DFT results

Task: estimate the vdW-DF3-opt1 result for Ba substituting for Rb in Rb2NaHgF6 in I4/m (1 in 6) (remark: doubtful: it includes the strain energy of another functional's geometry).
Answer: ΔE_sub -5.34 eV